{"formula": "α-quartz SiO₂(0001) slab at a geminal hydroxyl coverage of 9.7 OH/nm²", "case": "etch step (*O)2SiF2 + CHF3(g) → (*O)SiF3 + *OCHF2 (CHF3 breaking the Si-O back bond), A_cell = 1.44 nm²", "xc": "HSE06-D3(BJ)//r2SCAN+rVV10 with a ωB97M-V cluster correction", "remark": "not checked against measurements", "adsorption energy before reaction (negative if bound) [eV]": -0.29, "reaction energy (from the separated reactants to the product) [eV]": 1.59}
{"formula": "H-covered Si(001)-2×1, strained by −1.5% in its plane", "case": "reaction Si2H6(g) + H* → SiH3* + SiH4(g) (exchange with a surface group; the molecule's Si atom gives one of its own H atoms to the leaving group, and takes the surface's) at a surface Si atom, in-plane supercell area 2.29 nm²", "xc": "RPBE//r2SCAN+rVV10", "remark": "not checked against measurements", "adsorption energy before reaction (negative if bound) [eV]": 0.41, "reaction energy (from the separated reactants to the separated products) [eV]": -0.09, "reaction energy (from the separated reactants to the adsorbed products, before desorption) [eV]": 0.08, "desorption energy of the gaseous product [eV]": -0.18}